When ordered In0.8Al0.2N (I-4, No. 82) is calculated with r²SCAN, the average volume per atom is 14 A^3/atom.
When HgTiTe2 (P63/mmc, No. 194) is calculated with r²SCAN, the average volume per atom is 30 A^3/atom.
We ran r²SCAN on HfZr2P (P42/n, No. 86) and found that its average volume per atom is 19 A^3/atom.
When Th3IrIn5 (P-62m, No. 189) is calculated with r²SCAN, the average volume per atom is 26 A^3/atom.
When HfNb3Se2 (Cm, No. 8) is calculated with r²SCAN, the average volume per atom is 20 A^3/atom.
When Ta3HgC2S2 (R-3m, No. 166) is calculated with r²SCAN, the average volume per atom is 16 A^3/atom.
We ran r²SCAN on NaLu2Se3 (P63/mmc) and found that its average volume per atom is 24 A^3/atom.
We ran rev-vdW-DF2 on CsIrAs2Se6 (C2/m) and found that its average volume per atom is 32 A^3/atom.
We ran r²SCAN on CdGaON (P-3m1, No. 164) and found that its average volume per atom is 13 A^3/atom.
When Fe7Be6Al (P4/mmm, No. 123) (no spin) is calculated with r²SCAN, the average volume per atom is 9 A^3/atom.
When TcGaGe (Cmcm, No. 63) is calculated with PBEsol, the average volume per atom is 14 A^3/atom.
We ran r²SCAN on Mg5PtV12O36 (P-1, No. 2) (no spin) and found that its average volume per atom is 11 A^3/atom.
When lutetium oxide hydroxide (Pmn21, No. 31) is calculated with r²SCAN, the average volume per atom is 11 A^3/atom.
We ran r²SCAN on monoclinic TlGaS2 (C2/c) and found that its average volume per atom is 25 A^3/atom.
We ran r²SCAN on Mn2Pt5Cd3 (P4/mmm, No. 123) and found that its average volume per atom is 16 A^3/atom.
We ran r2SCAN+rVV10 on Bi4MgS7 (C2/m, No. 12) and found that its average volume per atom is 24 A^3/atom.
We ran r²SCAN on BiRhWO6 (P3, No. 143) and found that its average volume per atom is 13 A^3/atom.
We ran r²SCAN on NaGdCd10O8S4 (P1, No. 1) and found that its average volume per atom is 19 A^3/atom.
We ran r²SCAN on K3CaHP2O8 (C2/m, No. 12) and found that its average volume per atom is 14 A^3/atom.
When Zn16S15 (I-43m) is calculated with r²SCAN, the average volume per atom is 19 A^3/atom.
We ran r²SCAN on Co2Ni3P3 (Pbam, No. 55) and found that its average volume per atom is 11 A^3/atom.
When In2Ta3S6 (R32, No. 155) is calculated with r2SCAN+rVV10, the average volume per atom is 21 A^3/atom.
When Ba2FePdCuZnAs4 (Pccm) is calculated with r²SCAN, the average volume per atom is 22 A^3/atom.
We ran r2SCAN+rVV10 on Rb2NaAsCl6 (Fm-3m) and found that its average volume per atom is 27 A^3/atom.
When Cu2ZnGeTeS3 (Cm, No. 8) is calculated with r2SCAN+rVV10, the average volume per atom is 20 A^3/atom.
When Sr16Bi7PdPtSc7O48 (P-1, No. 2) is calculated with r²SCAN, the average volume per atom is 14 A^3/atom.
When BiCu24As7S32 (P-42m, No. 111) is calculated with r2SCANh, the average volume per atom is 18 A^3/atom.
We ran r²SCAN on Hf3ZnC2 (P63/mmc, No. 194) and found that its average volume per atom is 15 A^3/atom.
When K3Sr16Sm5As2S22 (Immm) is calculated with r2SCAN+rVV10, the average volume per atom is 27 A^3/atom.
We ran r2SCAN+rVV10 on ordered Zr0.5Ti0.5Ge (Pmn21, No. 31) and found that its average volume per atom is 17 A^3/atom.
We ran r²SCAN on WRe5Ga6Si6 (Pmm2) and found that its average volume per atom is 14 A^3/atom.
We ran r2SCAN+rVV10 on BaHfBi (I4/mmm) and found that its average volume per atom is 36 A^3/atom.